{"formula": "B-niobium pentoxide", "sg": "C2/c, #15", "case": "Sc_Nb defect, best-case growth conditions for incorporation, μ_Sc = -8.41 eV and μ_Nb = -7.36 eV with the elemental standard states as zero", "xc": "r²SCAN with HSE06 band edges", "remark": "not checked against measurements", "E_form at the VBM (q = 0) [eV]": 3.48}
{"formula": "3R-molybdenum disulfide", "case": "Ag_Mo defect, best-case growth conditions for incorporation, μ_Ag = -0.12 eV and μ_Mo = -2.82 eV with the elemental standard states as zero", "xc": "r²SCAN+rVV10 with HSE06 band edges", "remark": "an unsure finite-size correction; not checked against measurements", "E_form at the VBM (q = -4) [eV]": 9.41}
{"formula": "rhombohedral lanthanum aluminate", "case": "Moᵢ defect, under the most favourable growth conditions for the dopant, Δμ_Mo = 0 eV relative to the elemental phase", "xc": "r²SCAN with HSE06 band edges", "remark": "a lower state may be missing; the guest may have taken a host atom's site; an unsure finite-size correction; not checked against measurements", "E_form at the VBM (q = +6) [eV]": -5.77, "E_form at the VBM (q = +5) [eV]": -4.15, "E_form at the VBM (q = +4) [eV]": -1.94}
{"formula": "rhombohedral Bi2Te3", "sg": "R-3m", "case": "interstitial Mg, in the growth that favours it most, with chemical potentials relative to the elements of -1.61 eV for Mg", "xc": "r²SCAN+rVV10 with HSE06 band edges + a hydrogenic model with r²SCAN's band mass", "remark": "a lower state may be missing; not checked against measurements", "E_form at the VBM (q = +1) [eV]": 0.49, "E_form at the VBM (q = 0) [eV]": 1.33}
{"formula": "2H-MoTe2", "sg": "P63/mmc", "case": "Fe on Mo's site, in the growth that favours it most, with chemical potentials relative to the elements of -0.1 eV for Fe and -0.72 eV for Mo", "xc": "r²SCAN+rVV10 with HSE06 band edges", "remark": "not checked against measurements", "E_form at the VBM (q = +1) [eV]": 0.91, "E_form at the VBM (q = 0) [eV]": 1.31, "E_form at the VBM (q = -1) [eV]": 2.07, "E_form at the VBM (q = -2) [eV]": 3.32, "formation energy (EF = Eg/2) [eV]": 1.31}
{"formula": "MgZn3Se4", "sg": "P-43m", "case": "Sc on Zn's site, an ordered alloy, in the growth that favours it most, with chemical potentials relative to the elements of -2.4 eV for Sc and 0 eV for Zn", "xc": "r²SCAN with HSE06 band edges", "remark": "not checked against measurements", "E_form at the VBM (q = +1) [eV]": -0.82, "E_form at the VBM (q = -1) [eV]": 4.83, "formation energy (EF = Eg/2) [eV]": 0.50}
{"formula": "zinc-blende Ge₀.₅Si₀.₅", "sg": "F4̄3m, #216", "case": "Ca_Ge defect, best-case growth conditions for incorporation, μ_Ca = -1.65 eV and μ_Ge = 0 eV with the elemental standard states as zero", "xc": "r²SCAN with HSE06 band edges", "remark": "not converged with the cell's size; not checked against measurements", "E_form at the VBM (q = +2) [eV]": 4.52, "E_form at the VBM (q = +1) [eV]": 4.42}
{"formula": "cubic ordered InAs₀.₂₅P₀.₇₅", "sg": "P4̄3m, #215", "case": "Niᵢ defect, atomically ordered alloy, growth limit most favourable to defect formation, nickel chemical potential of -0.51 eV measured from the element", "xc": "r²SCAN+rVV10 with HSE06 band edges", "remark": "a lower state may be missing; not checked against measurements", "E_form at the VBM (q = +2) [eV]": 1.41, "E_form at the VBM (q = +1) [eV]": 1.31, "E_form at the VBM (q = 0) [eV]": 1.87, "formation energy (EF = Eg/2) [eV]": 1.87}
{"formula": "monoclinic ordered In₀.₁₂₅Al₀.₈₇₅N", "sg": "Cm, #8", "case": "Nb_Al defect, at the 4b lattice site of an ordered alloy, with 4 nitrogen neighbours averaging 1.90 Å from the site, niobium at a chemical potential of -2.58 eV and aluminum at -3.06 eV, taking the pure elements as zero", "xc": "r²SCAN with HSE06 band edges", "remark": "not checked against measurements", "E_form at the VBM (q = +2) [eV]": -2.98, "E_form at the VBM (q = +1) [eV]": -0.28, "E_form at the VBM (q = 0) [eV]": 3.21, "E_form at the VBM (q = -1) [eV]": 8.05, "E_form at the VBM (q = -2) [eV]": 13.14, "formation energy (EF = Eg/2) [eV]": 1.55}
{"formula": "Si2CN4", "sg": "Aea2", "case": "interstitial B, with chemical potentials relative to the elements of -2.75 eV for B", "xc": "r²SCAN with HSE06 band edges", "remark": "a lower state may be missing; the host itself is unstable; the chemical potentials are unsure; not checked against measurements", "E_form at the VBM (q = +1) [eV]": 2.25}
{"formula": "tetragonal ordered Ga₀.₅Al₀.₅Sb", "sg": "P4̄m2, #115", "case": "Hf_Al defect, ordered alloy, at the chemical-potential limit that minimizes the defect formation energy, μ_Hf = -1.19 eV and μ_Al = -0.26 eV referenced to the elements", "xc": "r²SCAN+rVV10 with HSE06 band edges", "remark": "not converged with the cell's size; not checked against measurements", "E_form at the VBM (q = -1) [eV]": 3.92}
{"formula": "cubic ordered Mg₀.₇₅Cd₀.₂₅Te", "sg": "P4̄3m, #215", "case": "Sc_Mg defect, ordered alloy, at the chemical-potential limit that minimizes the defect formation energy, μ_Sc = -2.06 eV and μ_Mg = -1.02 eV referenced to the elements", "xc": "r²SCAN+rVV10 with HSE06 band edges", "remark": "not checked against measurements", "E_form at the VBM (q = +1) [eV]": -0.66, "E_form at the VBM (q = -1) [eV]": 4.99, "formation energy (EF = Eg/2) [eV]": 0.71}
{"formula": "rhombohedral ordered PbZr₀.₅Ti₀.₅O₃", "sg": "R3m, #160", "case": "Auᵢ defect, under the most favourable growth conditions for the dopant, Δμ_Au = 0 eV relative to the elemental phase", "xc": "r²SCAN with HSE06 band edges", "remark": "a lower state may be missing; not checked against measurements", "E_form at the VBM (q = +4) [eV]": -1.76, "E_form at the VBM (q = +3) [eV]": -1.14, "E_form at the VBM (q = +2) [eV]": 0.57, "E_form at the VBM (q = +1) [eV]": 1.88, "E_form at the VBM (q = 0) [eV]": 4.98, "E_form at the VBM (q = -1) [eV]": 7.31}
{"formula": "tetragonal ordered In₀.₅Al₀.₅P", "sg": "P4̄m2, #115", "case": "Agᵢ defect, under the most favourable growth conditions for the dopant, Δμ_Ag = 0 eV relative to the elemental phase", "xc": "r²SCAN with HSE06 band edges", "remark": "a lower state may be missing; not checked against measurements", "E_form at the VBM (q = +1) [eV]": 0.65, "E_form at the VBM (q = -1) [eV]": 4.93, "formation energy (EF = Eg/2) [eV]": 1.78}
{"formula": "polar orthorhombic zirconia", "case": "Zn_Zr defect, best-case growth conditions for incorporation, μ_Zn = -2.18 eV and μ_Zr = -8.99 eV with the elemental standard states as zero", "xc": "r²SCAN with HSE06 band edges", "remark": "not checked against measurements", "E_form at the VBM (q = +2) [eV]": 1.53, "E_form at the VBM (q = +1) [eV]": 2.59, "E_form at the VBM (q = 0) [eV]": 3.42, "E_form at the VBM (q = -2) [eV]": 6.00, "formation energy (EF = Eg/2) [eV]": 0.50}
{"formula": "α-beryllium oxide", "case": "Sc_Be defect, best-case growth conditions for incorporation, μ_Sc = -0.91 eV and μ_Be = -0.12 eV with the elemental standard states as zero", "xc": "r²SCAN with HSE06 band edges", "remark": "not converged with the cell's size; an unsure finite-size correction; not checked against measurements", "E_form at the VBM (q = -3) [eV]": 31.38, "E_form at the VBM (q = -4) [eV]": 41.28, "E_form at the VBM (q = -5) [eV]": 50.81}